First-principles data

SnSi$_5$C$_6$ (P3m1, No. 156), under biaxial strain of -1.5% in the (10$\bar{1}$0) plane; DFT-r2SCAN; strain energy: 8.493 meV atom⁻¹; ⟨σ$_∥$⟩ (tension positive): -8.156 GPa
ilmenite-type MnSnO3 (R-3), -2.25% biaxial strain in the (0001) plane; SevenNet-l3i5 (machine-learned potential); strain energy: 11.37 meV atom⁻¹; ⟨σ$_∥$⟩ (tension positive): -6.511 GPa
SnPb$_4$Se$_5$ (I4/mmm, No. 139), under biaxial strain of +0.8% in the (001) plane; DFT-PBEsol; strain energy: 1.531 meV atom⁻¹; ⟨σ$_∥$⟩ (tension positive): 1.115 GPa
TaTiSi$_2$ (R$\bar{3}$m, No. 166), under biaxial strain of -1% in the (0001) plane; MACE-MPA-0 (machine-learned potential); strain energy: 1.644 meV atom⁻¹; ⟨σ$_∥$⟩ (tension positive): -1.612 GPa